Computed values

Calculations on the Ag_C defect in diamond (C) (charge 0, spin 3/2, about Td symmetry, nucleus: C with 4 C at 1.52 to 1.54 Å, 5.06 Å from the atom with the most spin, mean of 12 alike) with HSE06 yield an isotropic ¹³C hyperfine coupling constant of 2.13 MHz, a dipolar ¹³C hyperfine coupling constant T (A∥ = a_iso + 2T) of 0.46 MHz, a site spin magnetisation (Voronoi-cell integration) of 0.008 electrons, a local s-channel spin population (PAW-sphere projection) of 0.001 electrons and a local p-channel spin population (PAW-sphere projection) of 0.005 electrons.
With DD-PBE0 on HSE06 geometries, we obtain for the (Va_Si + B_Si) complex in 3C-SiC (3C polytype, charge -1, spin 1, about Cs symmetry, nucleus: C with 3 Si at 1.84 to 1.85 Å, 3.4 Å from the atom with the most spin, mean of 2 alike) (remark: the ground state is unsure; may be spin-contaminated) an isotropic ¹³C hyperfine coupling constant of 52.2 MHz, a dipolar ¹³C hyperfine coupling constant T (A∥ = a_iso + 2T) of 28.3 MHz and a site spin magnetisation (Voronoi-cell integration) of 0.655 electrons.